[r²SCAN+rVV10] Ba2N2S [No. 15]: magnitude of CQ(N) = 0.758 MHz, max. NQR freq. (N) = 0.623 MHz, electric field gradient (EFG) Vzz at sulfur nuclei = -0.39 ×10²¹ V/m², quadrupole asymmetry parameter for sulfur = 0.80, magnitude of CQ(S) = 0.659 MHz, max. NQR freq. (S) = 0.363 MHz
[r²SCAN] NbMoC [No. 43]: magnitude of CQ(Mo) = 3.17 MHz, max. NQR freq. (Mo) = 0.899 MHz, electric field gradient (EFG) Vzz at carbon nuclei = -0.58 ×10²¹ V/m², quadrupole asymmetry parameter for carbon = 0.32
[r²SCAN] LaMnFeC2 [No. 119]: magnitude of CQ(Mn) = 33.1 MHz, max. NQR freq. (Mn) = 9.92 MHz, electric field gradient (EFG) Vzz at iron nuclei = 0.26 ×10²¹ V/m², quadrupole asymmetry parameter for iron = 0.00, electric field gradient (EFG) Vzz at carbon nuclei = -0.47 ×10²¹ V/m², quadrupole asymmetry parameter for carbon = 0.98
[r²SCAN] ScCrC2 [No. 194]: magnitude of CQ(Cr) = 20.2 MHz, max. NQR freq. (Cr) = 10.2 MHz, electric field gradient (EFG) Vzz at carbon nuclei = 0.81 ×10²¹ V/m², quadrupole asymmetry parameter for carbon = 0.07
[r²SCAN+U] MnTa2O6 [P42/mnm]: magnitude of CQ(Ta) = 678 MHz, max. NQR freq. (Ta) = 143 MHz
[r²SCAN+rVV10] TcOCl2 [No. 12]: magnitude of CQ(O) = 0.129 MHz, max. NQR freq. (O) = 0.037 MHz
[r²SCAN+rVV10] C12H16NiO2S8 [No. 2]: magnitude of CQ(O) = 11.5 MHz, max. NQR freq. (O) = 3.06 MHz
[r²SCAN] Sc2Mg2C [R-3m]: magnitude of CQ(Mg) = 4.10 MHz, max. NQR freq. (Mg) = 1.23 MHz, electric field gradient (EFG) Vzz at carbon nuclei = 0.63 ×10²¹ V/m², quadrupole asymmetry parameter for carbon = 0.00
[r²SCAN+rVV10] Cu2GeSiTe4 [No. 42]: magnitude of CQ(Ge) = 7.25 MHz, max. NQR freq. (Ge) = 1.19 MHz, electric field gradient (EFG) Vzz at silicon nuclei = 0.99 ×10²¹ V/m², quadrupole asymmetry parameter for silicon = 0.03
[r²SCAN+U+rVV10] Sr2MnCl6 [No. 14]: magnitude of CQ(Mn) = 16.4 MHz, max. NQR freq. (Mn) = 4.36 MHz
[r²SCAN] Ta5Nb2Co6 [R-3m]: magnitude of CQ(Co) = 14.1 MHz, max. NQR freq. (Co) = 2.77 MHz
[r²SCAN] Y2AlS [No. 63]: magnitude of CQ(S) = 5.61 MHz, max. NQR freq. (S) = 2.82 MHz
[r²SCAN] Cu4In [No. 87]: magnitude of CQ(In) = 34.0 MHz, max. NQR freq. (In) = 5.67 MHz
[r²SCAN+rVV10] Rb2OsCl4F2 [I4/mmm]: magnitude of CQ(Cl) = 33.9 MHz, max. NQR freq. (Cl) = 17.2 MHz, electric field gradient (EFG) Vzz at fluorine nuclei = 11.8 ×10²¹ V/m², quadrupole asymmetry parameter for fluorine = 0.00
[r²SCAN] SmPd2Ge2 [No. 139]: magnitude of CQ(Ge) = 25.4 MHz, max. NQR freq. (Ge) = 4.23 MHz
[r²SCAN] Ti6NbMn2 [No. 12]: magnitude of CQ(Mn) = 10.5 MHz, max. NQR freq. (Mn) = 2.83 MHz
[r²SCAN] Mg4Pd4Pt5 [No. 87]: magnitude of CQ(Pd) = 47.8 MHz, max. NQR freq. (Pd) = 13.9 MHz
[r²SCAN] BaBiF7 [No. 14]: magnitude of CQ(Bi) = 81.6 MHz, max. NQR freq. (Bi) = 13.0 MHz
[r²SCAN] ZrPdIn [P-62m]: magnitude of CQ(In) = 104 MHz, max. NQR freq. (In) = 16.4 MHz
[r²SCAN] SrMg2Zn2Si2 [No. 166]: magnitude of CQ(Mg) = 0.940 MHz, max. NQR freq. (Mg) = 0.282 MHz, electric field gradient (EFG) Vzz at zinc nuclei = 3.83 ×10²¹ V/m², quadrupole asymmetry parameter for zinc = 0.00, magnitude of CQ(Zn) = 11.3 MHz, max. NQR freq. (Zn) = 3.39 MHz
[r²SCAN] reedmergnerite (NaSi3BO8): magnitude of CQ(B) = 0.264 MHz, max. NQR freq. (B) = 0.136 MHz
[r²SCAN] BaEuGa4O8 [No. 44]: magnitude of CQ(Eu) = 269 MHz, max. NQR freq. (Eu) = 76.5 MHz, electric field gradient (EFG) Vzz at gallium nuclei = 2.47 ×10²¹ V/m², quadrupole asymmetry parameter for gallium = 0.72, magnitude of CQ(Ga) = 10.2 MHz, max. NQR freq. (Ga) = 5.52 MHz
[r²SCAN+U+rVV10] Rb2CaMnBr6 [R-3]: magnitude of CQ(Ca) = 0.421 MHz, max. NQR freq. (Ca) = 0.090 MHz, electric field gradient (EFG) Vzz at manganese nuclei = 0.33 ×10²¹ V/m², quadrupole asymmetry parameter for manganese = 0.00, magnitude of CQ(Mn) = 2.66 MHz, max. NQR freq. (Mn) = 0.798 MHz
[r²SCAN] LaMgCu2 [No. 166]: magnitude of CQ(Mg) = 12.9 MHz, max. NQR freq. (Mg) = 3.88 MHz, electric field gradient (EFG) Vzz at copper nuclei = 5.86 ×10²¹ V/m², quadrupole asymmetry parameter for copper = 0.00, magnitude of CQ(Cu) = 31.2 MHz, max. NQR freq. (Cu) = 15.6 MHz
[r²SCAN] RbMnTc2O8 [P-3]: magnitude of CQ(Mn) = 2.56 MHz, max. NQR freq. (Mn) = 0.768 MHz, electric field gradient (EFG) Vzz at technetium nuclei = 3.60 ×10²¹ V/m², quadrupole asymmetry parameter for technetium = 0.00, magnitude of CQ(Tc) = 11.2 MHz, max. NQR freq. (Tc) = 1.87 MHz
[r²SCAN] BaLaAu4 [No. 119]: magnitude of CQ(La) = 21.0 MHz, max. NQR freq. (La) = 4.49 MHz
[r²SCAN] Zr2NiPdCu2Al2 [No. 115]: magnitude of CQ(Al) = 0.405 MHz, max. NQR freq. (Al) = 0.121 MHz
[r²SCAN] NaLi2AlF6 [No. 146]: magnitude of CQ(Al) = 0.033 MHz, max. NQR freq. (Al) = 0.010 MHz
[r²SCAN] Sr2Rh3ZnSb4 [No. 115]: magnitude of CQ(Zn) = 3.95 MHz, max. NQR freq. (Zn) = 1.18 MHz
[r²SCAN] Na6Ca3P4S16 [No. 160]: magnitude of CQ(Ca) = 2.79 MHz, max. NQR freq. (Ca) = 0.553 MHz
[r²SCAN] BaZn2Sn2O7 [No. 139]: magnitude of CQ(Zn) = 6.13 MHz, max. NQR freq. (Zn) = 1.84 MHz, electric field gradient (EFG) Vzz at tin nuclei = -4.28 ×10²¹ V/m², quadrupole asymmetry parameter for tin = 0.00
[r²SCAN] LaGdZn2As2O2 [P4mm]: magnitude of CQ(Gd) = 572 MHz, max. NQR freq. (Gd) = 286 MHz, electric field gradient (EFG) Vzz at zinc nuclei = -0.82 ×10²¹ V/m², quadrupole asymmetry parameter for zinc = 0.84, magnitude of CQ(Zn) = 2.42 MHz, max. NQR freq. (Zn) = 0.657 MHz